Computed values

* rhombohedral CoC34O4 (space group R-3m): r2SCAN+rVV10 nearest-neighbour bond length d(C–O) 1.14 Å, C–C nearest-neighbor distance 1.39 Å, nearest-neighbour bond length d(Co–C) 1.75 Å
* monoclinic Ga3Cu2La2 (space group C2/m): r2SCAN nearest-neighbour bond length d(Cu–Ga) 2.54 Å, Ga–Ga nearest-neighbor distance 2.56 Å, nearest-neighbour bond length d(La–Cu) 3.09 Å
* monoclinic In14Ru5Y16 (space group P2/m): r2SCAN nearest-neighbour bond length d(Ru–In) 2.81 Å, nearest-neighbour bond length d(Y–Ru) 2.81 Å, In–In nearest-neighbor distance 2.93 Å
* tetragonal GaZn2Pd4Hf (space group P4/mmm): r2SCAN nearest-neighbour bond length d(Pd–Ga) 2.66 Å, nearest-neighbour bond length d(Pd–Zn) 2.66 Å, nearest-neighbour bond length d(Hf–Pd) 2.74 Å
* tetragonal In4Ca5Ge (space group P4/mmm): r2SCAN nearest-neighbour bond length d(Ca–Ge) 3.16 Å, nearest-neighbour bond length d(Ca–In) 3.29 Å
* monoclinic C10H8Cl4O6Pb (space group C2/c): r2SCAN+rVV10 nearest-neighbour bond length d(H–O) 0.98 Å, nearest-neighbour bond length d(H–C) 1.09 Å, nearest-neighbour bond length d(C–O) 1.25 Å, C–C nearest-neighbor distance 1.39 Å, nearest-neighbour bond length d(C–Cl) 1.72 Å, nearest-neighbour bond length d(Pb–O) 2.57 Å
* tetragonal Ce2PS (space group I41/amd): r2SCAN nearest-neighbour bond length d(Ce–P) 2.91 Å, nearest-neighbour bond length d(Ce–S) 2.94 Å
* orthorhombic Ir3Rh (space group Cmmm): r2SCAN Ir–Ir nearest-neighbor distance 2.71 Å, nearest-neighbour bond length d(Rh–Ir) 2.71 Å
* tetragonal GaPdSrSi2 (space group I-4m2): r2SCAN Si–Si nearest-neighbor distance 2.42 Å, nearest-neighbour bond length d(Ga–Si) 2.53 Å, nearest-neighbour bond length d(Pd–Si) 2.53 Å, nearest-neighbour bond length d(Sr–Si) 3.24 Å
* cubic ZnCuMgSc (space group F-43m): r2SCAN nearest-neighbour bond length d(Mg–Cu) 2.79 Å, nearest-neighbour bond length d(Sc–Cu) 2.79 Å, nearest-neighbour bond length d(Sc–Zn) 2.79 Å
* Rb3AcO3 (space group Imma): r2SCAN+rVV10 nearest-neighbour bond length d(Ac–O) 2.34 Å, nearest-neighbour bond length d(Rb–O) 2.74 Å
* Mo3Ir5 (space group Amm2): r2SCAN Ir–Ir nearest-neighbor distance 2.70 Å, nearest-neighbour bond length d(Mo–Ir) 2.71 Å
* tetragonal PdTh2 (space group I4/mcm): r2SCAN Pd–Pd nearest-neighbor distance 2.98 Å, nearest-neighbour bond length d(Th–Pd) 3.12 Å
* orthorhombic AlGa2Ru3 (space group Cmmm): r2SCAN nearest-neighbour bond length d(Ru–Ga) 2.57 Å, nearest-neighbour bond length d(Ru–Al) 2.59 Å
* LiAgSc2Se4 (space group P2/m): r2SCAN nearest-neighbour bond length d(Sc–Se) 2.71 Å, nearest-neighbour bond length d(Li–Se) 2.83 Å, nearest-neighbour bond length d(Ag–Se) 2.85 Å
* Li2CaEuF8 (space group I-4): r2SCAN nearest-neighbour bond length d(Li–F) 1.89 Å, nearest-neighbour bond length d(Eu–F) 2.23 Å, nearest-neighbour bond length d(Ca–F) 2.32 Å
* orthorhombic PdNiMg4La2 (space group Amm2): r2SCAN nearest-neighbour bond length d(Mg–Ni) 2.76 Å, nearest-neighbour bond length d(Mg–Pd) 2.81 Å, nearest-neighbour bond length d(La–Ni) 2.86 Å, nearest-neighbour bond length d(La–Pd) 2.91 Å
* rhombohedral NiTi3Sb2P6O24 (space group R3): r2SCAN+U nearest-neighbour bond length d(P–O) 1.51 Å, nearest-neighbour bond length d(Ti–O) 1.92 Å, nearest-neighbour bond length d(Ni–O) 1.95 Å, nearest-neighbour bond length d(Sb–O) 2.01 Å
* monoclinic Ni3Y3Si (space group C2/m): r2SCAN nearest-neighbour bond length d(Ni–Si) 2.27 Å, Ni–Ni nearest-neighbor distance 2.45 Å, nearest-neighbour bond length d(Y–Ni) 2.84 Å
* tetragonal SnSrN2 (space group I-42d): r2SCAN nearest-neighbour bond length d(Sn–N) 2.08 Å, nearest-neighbour bond length d(Sr–N) 2.58 Å
* hexagonal Al3PtMg3Ge2 (space group P-62m): r2SCAN nearest-neighbour bond length d(Pt–Al) 2.59 Å, nearest-neighbour bond length d(Al–Ge) 2.61 Å, nearest-neighbour bond length d(Mg–Pt) 2.71 Å
* BaCa2LaAu (space group P4/mmm): r2SCAN nearest-neighbour bond length d(La–Au) 2.92 Å, nearest-neighbour bond length d(Ca–Au) 2.98 Å, nearest-neighbour bond length d(Ba–Ca) 4.17 Å
* rhombohedral Ga8ZnAg6 (space group R-3): r2SCAN nearest-neighbour bond length d(Ag–Ga) 2.62 Å, nearest-neighbour bond length d(Ag–Zn) 2.71 Å, Ga–Ga nearest-neighbor distance 2.75 Å
* orthorhombic InNaCs2P2 (space group Ibam): r2SCAN+rVV10 nearest-neighbour bond length d(In–P) 2.64 Å, nearest-neighbour bond length d(Na–P) 2.94 Å, nearest-neighbour bond length d(Cs–P) 3.59 Å
* orthorhombic Ti2O3F (space group Pnnm): r2SCAN+U nearest-neighbour bond length d(Ti–O) 1.88 Å, nearest-neighbour bond length d(Ti–F) 1.99 Å
* trigonal SnNa2As2Se6 (space group P-3): r2SCAN+rVV10 nearest-neighbour bond length d(As–Se) 2.42 Å, nearest-neighbour bond length d(Sn–Se) 2.71 Å, nearest-neighbour bond length d(Na–Se) 2.99 Å
* Bi2TiO5 (space group Pnma): r2SCAN nearest-neighbour bond length d(Ti–O) 1.77 Å, nearest-neighbour bond length d(Bi–O) 2.15 Å
* tetragonal SnCrRb2Br6 (space group I4/mmm): r2SCAN+U+rVV10 nearest-neighbour bond length d(Cr–Br) 2.55 Å, nearest-neighbour bond length d(Sn–Br) 2.87 Å, nearest-neighbour bond length d(Rb–Br) 3.88 Å
* tetragonal VRb3Cl7 (space group P4/mbm): r2SCAN+U+rVV10 nearest-neighbour bond length d(V–Cl) 2.30 Å, nearest-neighbour bond length d(Rb–Cl) 3.29 Å
* triclinic MgCPH6Cl3 (space group P1): r2SCAN+rVV10 nearest-neighbour bond length d(C–H) 1.09 Å, nearest-neighbour bond length d(P–H) 1.39 Å, nearest-neighbour bond length d(H–Cl) 2.35 Å, nearest-neighbour bond length d(Mg–Cl) 2.48 Å
* orthorhombic PdSr3Ba2 (space group Immm): r2SCAN nearest-neighbour bond length d(Sr–Pd) 3.02 Å, nearest-neighbour bond length d(Ba–Sr) 4.40 Å
* hexagonal Mo5N6 (space group P63/mcm): r2SCAN nearest-neighbour bond length d(Mo–N) 2.10 Å